Simulation summary

| Crystal | Space group | Theory | V/N [Å3/atom] |
|---|---|---|---|
| CsTlSnF6 | P3m1 | DFT (PBE) | 21.6 |
| HfNb2CN2 | C2/m | DFT (PBEsol) | 11.0 |
| RuCoPtNi | P4mm | DFT (PBEsol) | 12.3 |
| La2LiAg3 | R-3m | DFT (PBEsol) | 21.9 |
| NaNbN2 | R-3m | MACE-MPA-0 (machine-learned potential) | 12.4 |
| ScNb3Re2 | Imm2 | DFT (PBE) | 18.2 |
| MgCd3O4 | Pm-3m | DFT (PBEsol) | 12.4 |
| PdNiGe2 | Pmn21 | DFT (PBEsol) | 14.5 |